DFT results

compound; symmetry; case; theory; remark; result
Pa-3 PtAs2(100) on Fdd2 Ba3P4(110); -; -; r2SCAN+rVV10; -; "W_sep 1.19 J m⁻²; minimum distance across the interface d_min 2.42 Å"
cubic TiN(100)/cubic BP(100) interface; -; -; r2SCAN+rVV10 with HSE06 band edges; this method failed a lab check: a barrier's change between two metals on one substrate; "Ec − EF at the interface 1.19 eV; EF − Ev at the interface 0.755 eV"
monoclinic PbTi₃O₇(001)/tetragonal TeO₂(110); -; -; r2SCAN+rVV10 with HSE06 band edges; -; "ΔEv (film relative to the substrate) -0.123 eV; ΔEc (film relative to the substrate) -0.962 eV"
MoTeSe on ZrS2; -; -; r2SCAN+rVV10; -; "binding energy between the layers 15.8 meV/Å²; van der Waals gap 3.36 Å; interface dipole potential step -0.113 eV"
LaGaO₃/LaAlₓY₁₋ₓO₃ (x = 0.75) heterostructure grown on LaAl₀.₇₅Y₀.₂₅O₃(001); -; -; a dielectric-dependent hybrid with spin–orbit coupling; this method failed a lab check: barrier for electrons; ΔEc (second layer relative to the first layer) 0.660 eV
trigonal Zn₂CaAs₂; P3̄m1, #164; -; HSE06 with spin-orbit coupling where it matters, at 300 K; -; m*_DOS,h (HSE06) 0.31 mₑ
hexagonal Nb₄AlC₃(0001) on tetragonal AgGaSe₂(103), fit 2; -; -; r2SCAN+rVV10; -; "minimum distance across the interface d_min 2.60 Å; interfacial dipole energy -0.545 eV"
hexagonal Hf₂S(101̄0) on trigonal Te(101̄0), fit 2; -; -; r2SCAN+rVV10; this method failed a lab check: work of separation; W_sep 1.75 J m⁻²
P42/mnm MgF2(110) on Imma MgB7(011); -; -; r2SCAN+rVV10 with HSE06 band edges; -; "ΔEv (film relative to the substrate) -4.85 eV; ΔEc (film relative to the substrate) 2.63 eV"
orthorhombic CuSbS₂(001)/monoclinic Ga₂O₃(100); -; -; r2SCAN+rVV10 with HSE06 band edges; -; "ΔEv (film relative to the substrate) 2.69 eV; ΔEc (film relative to the substrate) 0.165 eV"
MgCl2 on CdPSe3; -; -; r2SCAN+rVV10 with HSE06 band edges; this method failed a lab check: barrier for holes; ΔEv (bottom layer relative to the top layer) 3.00 eV
Ti₃V deposited on ZrO₂; -; -; r2SCAN meta-GGA; "a learned potential made the glass; this method failed a lab check: effective work function on HfO₂"; effective metal work function 3.74 eV
Ti2AlC on InAs(001); -; -; r2SCAN with HSE06 band edges; "this method failed a lab check: a barrier's change between two contacts on one III–V crystal; this method failed a lab check: a barrier's change between two nitrides or other such compounds on Si or Ge"; "Ec − EF at the interface -0.626 eV; EF − Ev at the interface 0.875 eV"
2D heterostructure PtSTe/GeSe; -; -; r2SCAN+rVV10 with HSE06 band edges; -; ΔEc (top layer relative to the bottom layer) -0.610 eV
tetragonal BaHI(001)/trigonal SnS₂(0001); -; -; r2SCAN+rVV10 with HSE06 band edges; -; "ΔEv (film relative to the substrate) 1.17 eV; ΔEc (film relative to the substrate) 2.38 eV"
Tc₃Au deposited on HfSiO₄; -; -; r2SCAN meta-GGA; "a learned potential made the glass; this method failed a lab check: effective work function on HfO₂"; effective metal work function 4.60 eV
F-43m GaAs(111)B on P41212 TeO2(100); -; -; r2SCAN+rVV10; -; "W_sep 0.953 J m⁻²; minimum distance across the interface d_min 1.82 Å; interfacial dipole energy 0.920 eV"
B2 PrHg(100)/tetragonal InGaAs₂(001) [zincblende (100)] interface; -; -; r2SCAN+rVV10 with HSE06 band edges; "this method failed a lab check: a barrier's change between two metals on one substrate; 4f levels left out"; "Ec − EF at the interface -0.273 eV; EF − Ev at the interface 0.832 eV"
tetragonal YPm₂Si₂; P4/mbm, #127; compare: mixture; DFT (PBEsol); 4f moments left out; PBEsol max. site moment 0.00 μ_B
rhombohedral BaGeF₆(112̄0) on rhombohedral BaSnF₆(112̄0); -; -; r2SCAN+rVV10; -; "W_sep 0.820 J m⁻²; minimum distance across the interface d_min 2.69 Å; interfacial dipole energy 0.0740 eV"
tetragonal TiAl₃(001) on Mn5Si3-type Ti₅Si₃(101̄0); -; -; r2SCAN+rVV10; -; "W_sep 3.91 J m⁻²; minimum distance across the interface d_min 2.53 Å; contact potential difference Φ(film) − Φ(substrate) 0.728 eV"
tetragonal CuHfSiAs; P4/nmm, #129; -; r2SCAN meta-GGA; -; "mass per unit volume 9.03 g/cm^3; signed distance to the hull of all other phases (positive above) 12 meV/atom; crystal binding energy relative to isolated atoms 5.04 eV/atom; Fermi-level density of states 0.15 per eV per atom"
hexagonal WN(101̄2)/tetragonal Zn₃P₂(001) interface; -; -; r2SCAN+rVV10 with HSE06 band edges; this method failed a lab check: a barrier's change between two metals on one substrate; "Ec − EF at the interface 1.00 eV; EF − Ev at the interface 0.172 eV"
Fm-3m ErSb(100) on Fm-3m Cu(100), fit 4; -; -; r2SCAN+rVV10; -; "W_sep 1.92 J m⁻²; minimum distance across the interface d_min 2.56 Å; contact potential difference Φ(film) − Φ(substrate) -0.479 eV"
In(001)/1L MoSSe (S side down); -; -; r2SCAN+rVV10; -; "unrelaxed work of adhesion 0.445 J m⁻²; equilibrium interlayer distance deq 3.07 Å; WF of the contact 4.09 eV; change in vacuum level upon adsorption of the 2D material -0.0995 eV"
orthorhombic Ni₅SrP₂; Immm, #71; -; r2SCAN meta-GGA; -; "work of adhesion Wad on Cu(111) (r2SCAN) 2.20 J m⁻²; interfacial energy with Cu(111) (r2SCAN) 0.68 J m⁻²; adhesion-to-cohesion ratio for contact with copper (111) at the r²SCAN level 0.702"
2D heterostructure phosphorene/GaS; -; -; r2SCAN+rVV10 with HSE06 band edges; -; ΔEc (top layer relative to the bottom layer) -0.316 eV
Pm-3m Cu3Au(100) on Fm-3m MgO(100); -; -; r2SCAN+rVV10; -; "minimum distance across the interface d_min 2.15 Å; interfacial dipole energy 1.98 eV"
Im-3m Nb(100) on Pn-3m SiC2N4(100), fit 3; -; -; r2SCAN+rVV10; -; minimum distance across the interface d_min 1.99 Å
chalcopyrite BeGeAs₂; -; -; HSE06 hybrid DFT; -; "valence band complexity factor Nv*K* from HSE06 1.3; smallest eigenvalue of the HSE06 hole effective mass tensor 0.33 mₑ; mh* in the heaviest direction (HSE06) 0.37 mₑ; smallest HSE06 direct gap between the top two valence bands near the band edge 0.03 eV; assured valence-band Fermi surface complexity factor Nv*K* from HSE06 1.3; assured hole density-of-states effective mass (HSE06) 0.40 mₑ"
P42/mnm MgF2(100) on P4mm BaTiO3(100); -; -; r2SCAN+rVV10 with HSE06 band edges; -; "ΔEv (film relative to the substrate) -3.53 eV; ΔEc (film relative to the substrate) 2.81 eV"
R-3m CuRhO2(01-12) on F-43m InP(100); -; -; r2SCAN+rVV10; -; "minimum distance across the interface d_min 2.12 Å; interfacial dipole energy -0.224 eV"